Calculated properties

B2GP-PLYP-D3(BJ)//ωB97X-D3(BJ) run on TaCl3(OCH2CF3)⁺ + Cl + 2e⁻ channel in electron ionization of gaseous TaCl4(OCH2CF3) (remark: not checked against measurements) finished: thermochemical threshold energy at 0 K = 10.52 eV
B2GP-PLYP-D3(BJ)//ωB97X-D3(BJ) run on OsOCl⁺ + O + 2e⁻ channel in electron ionization of gaseous OsO2Cl (remark: not checked against measurements; a ground state's spin is unsure) finished: thermochemical threshold energy at 0 K = 15.55 eV
ωB97M-V//ωB97X-D3(BJ) run on gas-phase dissociative ionization e⁻ + CH2(SiMe3)2 → CH2SiMe3 + SiMe3⁺ + 2 e⁻, parent molecule: bis(trimethylsilyl)methane (remark: not checked against measurements) finished: thermochemical threshold energy at 0 K = 10.08 eV
CCSD(T)//ωB97X-D3(BJ) run on gas-phase ion-pair formation e⁻ + HfEt(NMe2) → HfEt⁺ (rearranged) + NMe2⁻ + e⁻ (remark: not checked against measurements; the spin-orbit correction may lower a closed shell slightly too much) finished: thermochemical threshold energy at 0 K = 10.00 eV